Crystal & System & Functional & Remark & Result \\
\hline
Mg/Zr co-doped rocksalt AlN with 12.5% Mg and 12.5% Zr on the cation sites & fully relaxed Al36Mg6Zr6N48 supercell, one special quasi-random structure & PBEsol & the same calculation in HSE06 missed its lab check & calculated energy gap (counting any defect levels) 1.62 eV \\
antipolar orthorhombic (Pbca) HfO2 with La on 12.5% of the cation sites and compensating vacancies on 3.12% of the O sites & clamped to the polar phase's (111) plane at +2% biaxial strain, in its own lowest orientation, one quasi-random Hf28La4O62 cell & r2SCAN+rVV10 & not checked against measurements & calculated energy gap (counting any defect levels) 4.38 eV \\
layered hexagonal Al0.75Sc0.25N co-doped with 4.17 cat% Zn and 4.17 cat% Zr, held flat & fully relaxed Al32Sc12Zr2Zn2N48 supercell, one special quasi-random structure & HSE06 on r2SCAN+rVV10 geometries & this method missed its lab check & calculated energy gap (counting any defect levels) 2.91 eV \\
Y,H-codoped monoclinic HfO2 (P21/c) with Y on 3.12% of cation sites and H on 1.56% of anion sites & fully relaxed Hf31YO63H supercell, one special quasi-random structure & HSE06 & not checked against measurements & calculated energy gap (counting any defect levels) 5.77 eV \\
Mn-doped wurtzite ZnO with Mn on 4.17% of cation sites & cell relaxed to zero stress, single Zn46Mn2O48 SQS, lowest-energy polarization inversion path found with no imposed uniformity, 48 f.u. & HSE06 on r2SCAN+rVV10 geometries & - & calculated energy gap (at the transition state) 1.76 eV \\
P42/nmc tetragonal Hf0.5Zr0.5O2, Ho on 6.25% of cation sites, compensating O vacancies on 1.56% of O sites & fully relaxed Hf15Zr15Ho2O63 supercell, one special quasi-random structure & HSE06 on r2SCAN+rVV10 geometries & not checked against measurements; 4f levels left out & calculated energy gap (counting any defect levels) 5.80 eV \\
AP-stacked CdI2-type ZnBr2-on-HfSe2 bilayer in the AbC BaC registry & sites labeled bottom to top, uppercase for anions and lowercase for cations, strained to the same lattice parameter & rev-vdW-DF2 & not checked against measurements & calculated energy gap 0.50 eV \\
wurtzite AlN with Mg on 8.33% of the cation sites and V on 4.17% of the cation sites & stress-free, one quasi-random Al42Mg4V2N48 cell, lowest unconstrained path found for polarization reversal in 48 formula units & HSE06 on r2SCAN+rVV10 geometries & - & calculated energy gap (at the transition state) 2.48 eV \\
Ga2Te3/Ga2Te3 bilayer with α-In2Se3-type layers, octahedral sides outward and stacking sequence AcBbA BcCaB & stacking listed bottom to top, anions in uppercase & optB86b-vdW & not checked against measurements; rough, as the gap is nearly or fully closed; a layer's own planes slip at some shifts, so it may keep its form only by symmetry & calculated energy gap 0.08 eV \\
wz-AlN:Zn,Ti with 8.33% Zn and 8.33% Ti as percentages of all cation sites & (0001) thin film, in-plane biaxial strain -3%, one Al40Zn4Ti4N48 quasirandom supercell, homogeneous ferroelectric switching along the path through the planar h-BN-like configuration & HSE06 on r2SCAN+rVV10 geometries & - & calculated energy gap (at the transition state) 2.51 eV \\
Be/Hf co-doped rocksalt GaN with 4.17% Be and 4.17% Hf on the cation sites & fully relaxed Ga44Be2Hf2N48 supercell, one special quasi-random structure & HSE06 on r2SCAN+rVV10 geometries & this method missed its lab check & calculated energy gap (counting any defect levels) 2.07 eV \\
α-PbO2-type TiO2 with 1 S substituted for O per 16 formula units & stress-free P1 structure & HSE06 on r2SCAN+rVV10 geometries & not checked against measurements; the α-PbO2-type cell's phonons weren't tested & calculated energy gap 3.19 eV \\
vacancy-compensated Gd-doped Pca2₁ HfO2, Gd on 6.25% of cation sites and vacancies on 1.56% of O sites & (001) film, +2% biaxial strain, Hf30Gd2O63 SQS cell, homogeneous polarization switching with polar and spacer layers interchanged & HSE06 on r2SCAN+rVV10 geometries & 4f levels left out & calculated energy gap (at the transition state) 4.95 eV \\
vacancy-compensated Ag-doped Pca2₁ HfO2, Ag on 6.25% of cation sites and vacancies on 4.69% of O sites & fully relaxed Hf30Ag2O61 supercell, one special quasi-random structure & HSE06 & not checked against measurements & calculated energy gap (counting any defect levels) 4.03 eV \\
polar Pca2₁ phase of HfO2 with 3.12 cat.% Al and 3.12 cat.% P & fully relaxed Hf30AlPO64 supercell, one special quasi-random structure & HSE06 on r2SCAN+rVV10 geometries & not checked against measurements; a more distorted form of the stress-free polar phase is lower & calculated energy gap (counting any defect levels) 5.95 eV \\
Ca/Hf co-doped rocksalt Al0.67Sc0.33N with 8.33% Ca and 8.33% Hf on the cation sites & fully relaxed Al24Sc16Hf4Ca4N48 supercell, one special quasi-random structure & PBEsol & the same calculation in HSE06 missed its lab check & calculated energy gap (counting any defect levels) 0.34 eV \\